DFT results

1. amorphous InGaZnO4 (a-InGaZnO4), Zn atom (bonded to 5 O; to 4 O without the defect; 3.96 Å from the defect) at interstitial H (charge -1; as H on metal; nearest metals Zn at 1.8 Å, Ga at 1.8 Å, In at 2.1 Å, In at 2.7 Å and Zn at 3.1 Å): DFT-r2SCAN (remark: not checked against measurements; a learned potential made the glass; usually not the lowest form at this charge; without the cell's charged background, about 0.2 eV higher per unit of positive charge; with the core hole its sign may differ) initial-state Zn 1s binding-energy shift (relative to its element's mean in the defect-free film) -0.32 eV, initial-state Zn 1s binding-energy shift (relative to the same atom without the defect) -0.19 eV
2. amorphous In-Ga-Zn oxide (In:Ga:Zn = 5:1:3), Zn atom (bonded to 4 O; 3.93 Å from the defect) at interstitial H (charge -1; as H on metal; nearest metals Zn at 1.7 Å, In at 1.7 Å, Zn at 2.5 Å, In at 3.1 Å and In at 3.3 Å): DFT-r2SCAN (remark: not checked against measurements; a learned potential made the glass; usually not the lowest form at this charge; without the cell's charged background, about 0.2 eV higher per unit of positive charge; with the core hole its sign may differ) initial-state Zn 1s binding-energy shift (relative to its element's mean in the defect-free film) 0.14 eV, initial-state Zn 1s binding-energy shift (relative to the same atom without the defect) -0.10 eV
3. amorphous InZnO_x (In/Zn = 1/5), Zn atom (bonded to 4 O; 3.02 Å from the defect) at interstitial H (charge -1; as H on metal; nearest metals Zn at 1.6 Å, Zn at 1.9 Å, Zn at 2.4 Å, Zn at 2.4 Å and Zn at 2.9 Å): DFT-r2SCAN (remark: not checked against measurements; a learned potential made the glass; usually not the lowest form at this charge; without the cell's charged background, about 0.2 eV higher per unit of positive charge; with the core hole its sign may differ) initial-state Zn 1s binding-energy shift (relative to its element's mean in the defect-free film) -0.26 eV, initial-state Zn 1s binding-energy shift (relative to the same atom without the defect) -0.01 eV
4. amorphous InGaZnO_x (In/Ga/Zn molar ratio 3/1/2), Zn atom (neighbours O at 1.99, 2.06, 2.09 and 2.44 Å; H at 1.71 Å; nearest metal Zn at 2.85 Å; 1.71 Å from the defect) at interstitial H (charge -1; as H on metal; nearest metals Zn at 1.7 Å, In at 1.9 Å, In at 2.8 Å, Zn at 3.0 Å and Zn at 3.2 Å): DFT-r2SCAN (remark: not checked against measurements; a learned potential made the glass; usually not the lowest form at this charge; includes a lasting rearrangement of the glass; without the cell's charged background, about 0.2 eV higher per unit of positive charge; with the core hole its sign may differ) initial-state Zn 1s binding-energy shift (relative to its element's mean in the defect-free film) 0.74 eV, initial-state Zn 1s binding-energy shift (relative to the same atom without the defect) 0.07 eV
5. amorphous InZnO_x (In/Zn = 1/3), Zn atom (neighbours O at 1.89, 1.90, 2.11 and 2.26 Å; nearest metal Zn at 2.85 Å; 3.63 Å from the defect) at interstitial H (charge +1; as a hydroxyl; nearest metals Zn at 2.1 Å, Zn at 2.4 Å, In at 2.6 Å, In at 2.7 Å and Zn at 2.7 Å): DFT-r2SCAN (remark: not checked against measurements; a learned potential made the glass; includes a lasting rearrangement of the glass; without the cell's charged background, about 0.2 eV higher per unit of positive charge; with the core hole its sign may differ) initial-state Zn 1s binding-energy shift (relative to its element's mean in the defect-free film) 0.82 eV, initial-state Zn 1s binding-energy shift (relative to the same atom without the defect) 0.77 eV
6. amorphous In-Ga-Zn oxide (In:Ga:Zn = 5:1:6), Zn atom (bonded to 4 O; 3.35 Å from the defect) at an O vacancy (charge 0; the missing O was bonded to 1 In, 1 Ga and 1 Zn; nearest metals Zn at 1.5 Å, Ga at 1.7 Å, In at 2.7 Å, Zn at 3.2 Å and Zn at 3.4 Å): DFT-r2SCAN (remark: not checked against measurements; a learned potential made the glass; it may ionize in a larger cell; with the core hole its sign may differ) initial-state Zn 1s binding-energy shift (relative to its element's mean in the defect-free film) -0.17 eV, initial-state Zn 1s binding-energy shift (relative to the same atom without the defect) -0.29 eV
7. amorphous InGaZnO_x (In/Ga/Zn molar ratio 1/1/4), Zn atom (bonded to 3 O; 3.88 Å from the defect) at an O vacancy holding two H (charge 0; as two H on metals; the missing O was bonded to 1 In and 3 Zn; nearest metals Zn at 1.9 Å, Zn at 2.1 Å, Zn at 2.3 Å, In at 2.6 Å and Zn at 3.1 Å): DFT-r2SCAN (remark: not checked against measurements; a learned potential made the glass; with the core hole its sign may differ) initial-state Zn 1s binding-energy shift (relative to its element's mean in the defect-free film) 0.94 eV, initial-state Zn 1s binding-energy shift (relative to the same atom without the defect) 0.06 eV
8. amorphous InGaZnO_x (In/Ga/Zn molar ratio 1/1/2), Zn atom (bonded to 4 O; 3.30 Å from the defect) at interstitial H (charge -1; as H on metal; nearest metals Ga at 1.6 Å, Zn at 2.1 Å, Zn at 3.0 Å, In at 3.2 Å and Zn at 3.3 Å): DFT-r2SCAN (remark: not checked against measurements; a learned potential made the glass; usually not the lowest form at this charge; includes a lasting rearrangement of the glass; without the cell's charged background, about 0.2 eV higher per unit of positive charge; with the core hole its sign may differ) initial-state Zn 1s binding-energy shift (relative to its element's mean in the defect-free film) 0.05 eV, initial-state Zn 1s binding-energy shift (relative to the same atom without the defect) 0.18 eV
9. amorphous InGaZnO_x (In/Ga/Zn molar ratio 2/1/1), Zn atom (bonded to 4 O; 3.84 Å from the defect) at an O vacancy holding one H (charge +1; as H on metal; the missing O was bonded to 2 Ga and 1 Zn; nearest metals Ga at 1.8 Å, Zn at 1.9 Å, Ga at 2.6 Å, Ga at 2.7 Å and Ga at 3.7 Å): DFT-r2SCAN (remark: not checked against measurements; a learned potential made the glass; without the cell's charged background, about 0.2 eV higher per unit of positive charge; with the core hole its sign may differ) initial-state Zn 1s binding-energy shift (relative to its element's mean in the defect-free film) -0.29 eV, initial-state Zn 1s binding-energy shift (relative to the same atom without the defect) -0.06 eV
10. amorphous In-Ga-Zn oxide (In:Ga:Zn = 1:3:6), Zn atom (bonded to 4 O; 3.72 Å from the defect) at interstitial H (charge -1; as a hydroxyl; nearest metals Zn at 2.4 Å, Zn at 2.5 Å, Zn at 2.6 Å, Ga at 2.6 Å and Zn at 3.0 Å): DFT-r2SCAN (remark: not checked against measurements; a learned potential made the glass; metals trap two of the electrons, and in HSE06 such forms are almost never as stable as charge +1; includes a lasting rearrangement of the glass; without the cell's charged background, about 0.2 eV higher per unit of positive charge; with the core hole its sign may differ) initial-state Zn 1s binding-energy shift (relative to its element's mean in the defect-free film) 0.36 eV, initial-state Zn 1s binding-energy shift (relative to the same atom without the defect) -0.14 eV
11. amorphous Ga-Zn oxide (Ga:Zn = 1:2), Zn atom (bonded to 4 O; 2.49 Å from the defect) at interstitial H (charge -1; as a hydroxyl; nearest metals Zn at 2.4 Å, Ga at 2.5 Å, Zn at 2.5 Å, Zn at 2.5 Å and Ga at 3.0 Å): DFT-r2SCAN (remark: not checked against measurements; a learned potential made the glass; metals trap two of the electrons, and in HSE06 such forms are almost never as stable as charge +1; without the cell's charged background, about 0.2 eV higher per unit of positive charge; with the core hole its sign may differ) initial-state Zn 1s binding-energy shift (relative to its element's mean in the defect-free film) -0.09 eV, initial-state Zn 1s binding-energy shift (relative to the same atom without the defect) 0.12 eV
12. amorphous In-Ga-Zn oxide (In:Ga:Zn = 2:2:1), Zn atom (bonded to 5 O; 2.47 Å from the defect) at interstitial H (charge -1; as a hydroxyl; nearest metals Zn at 2.5 Å, Ga at 2.5 Å, In at 2.8 Å, Zn at 2.8 Å and In at 3.0 Å): DFT-r2SCAN (remark: not checked against measurements; a learned potential made the glass; metals trap two of the electrons, and in HSE06 such forms are almost never as stable as charge +1; without the cell's charged background, about 0.2 eV higher per unit of positive charge; with the core hole its sign may differ) initial-state Zn 1s binding-energy shift (relative to its element's mean in the defect-free film) 0.26 eV, initial-state Zn 1s binding-energy shift (relative to the same atom without the defect) 0.21 eV
13. amorphous InZnO_x (In/Zn = 1/1), Zn atom (bonded to 4 O; 3.55 Å from the defect) at interstitial H (charge -1; as a hydroxyl; nearest metals Zn at 2.4 Å, Zn at 2.5 Å, In at 2.5 Å, In at 2.6 Å and In at 2.7 Å): DFT-r2SCAN (remark: not checked against measurements; a learned potential made the glass; it may ionize in a larger cell; metals trap two of the electrons, and in HSE06 such forms are almost never as stable as charge +1; includes a lasting rearrangement of the glass; without the cell's charged background, about 0.2 eV higher per unit of positive charge; with the core hole its sign may differ) initial-state Zn 1s binding-energy shift (relative to its element's mean in the defect-free film) 0.18 eV, initial-state Zn 1s binding-energy shift (relative to the same atom without the defect) 0.00 eV
14. amorphous InGaZnO_x (In/Ga/Zn molar ratio 2/1/3), Zn atom (with a share of the trapped electrons; neighbours O at 1.96, 2.01 and 2.07 Å; nearest metal In at 2.59 Å; 3.77 Å from the defect) at an O vacancy holding one H (charge -1; as H on metal; the missing O was bonded to 2 In and 2 Zn; nearest metals Zn at 1.9 Å, In at 1.9 Å, Zn at 2.3 Å, In at 2.6 Å and Zn at 3.7 Å): DFT-r2SCAN (remark: not checked against measurements; a learned potential made the glass; it may ionize in a larger cell; metals trap two of the electrons, and in HSE06 such forms are almost never as stable as charge +1; without the cell's charged background, about 0.2 eV higher per unit of positive charge; with the core hole its sign may differ) initial-state Zn 1s binding-energy shift (relative to its element's mean in the defect-free film) 0.75 eV, initial-state Zn 1s binding-energy shift (relative to the same atom without the defect) 0.69 eV